{"formula": "SnSi2Ge3", "sg": "P3m1", "case": "neutral Si-on-Ge antisite (site 4 of 6), simulation box of 48 atoms", "xc": "r2SCAN meta-GGA", "average outward movement of the atoms coordinating the defect site [Å]": -0.033, "maximum atomic displacement in the host lattice [Å]": 0.046}